{"compound": "m-hafnium oxide", "system": "N_O-C_O complex, charge +1, at a 3-fold site of O, C1 symmetry, local vibrational mode: the only one, mainly a stretch of N-C", "method": "HSE06 at r2SCAN's lattice", "remark": "its lab check passed, but had no case like this", "harmonic frequency ω [cm^-1]": 1513}